When the (101) LaSc₅Zn₄ surface (P4/mmm) (6.5 Å slab) is calculated with r2SCAN+SOC, the electronic DOS in a window of about ±0.2 eV centered on the Fermi energy is 1.087 states/eV per atom.
We ran r2SCAN on the (010) MgCd₂Hg₂Te₅ surface (Imm2) (4.6 Å slab) and found that its IP is 5.5 eV.
When the (100) CaMg₅Ga₂ surface (Immm) (10.1 Å slab) is calculated with r2SCAN, the γ_surf is 0.8 J m⁻².
When the (11-20) Mo₂CoNi₂Si₄ surface (P-3m1) (3.8 Å slab) is calculated with HSEsol (remark: doubtful: it includes the strain energy of another functional's geometry), the γ_surf is 2.0 J m⁻².
We ran PBEsol on the (101) Rb₂TeO₂F₄ surface (I4/m) (15.3 Å slab) and found that its EA is 3.1 eV.
We ran r2SCAN+rVV10 on FePt2Ni (I-4m2) and found that its heat of formation is -0.2 eV atom⁻¹.
When the (0001) Sc₄Ir₃ surface (R-3m) (7.3 Å slab) is calculated with r2SCAN+SOC, the vacuum work function is 2.8 eV.
We ran HSE06 on the point defect V_Ir⁰ (site 1 of 3) in Sr₂Ir₅Ge₄ (Fmmm) (33-atom supercell, elemental reference states) (remark: doubtful: it includes the strain energy of another functional's geometry) and found that its defect formation energy is 2.2 eV.